Computed values

At the DFT (PBEsol) level, the band of the antisymmetric Si-O stretch of O bonded to two Si (one mode per cell) at the reacting site after the step O-SiMe3* + Si2Cl6 → O-Si(SiCl3)Cl2* + SiMe3Cl (earlier: SiMe3(NMe2) binds at O-H and loses NMe2 as HNMe2; SiCl3 = trichlorosilyl) on α-cristobalite SiO2(101) with 4.9 single silanols per nm² (1.6 nm² cell) (remark: such values missed their lab check in r2SCAN+rVV10; the product may have lower forms) shows a harmonic frequency of 1104 cm⁻¹.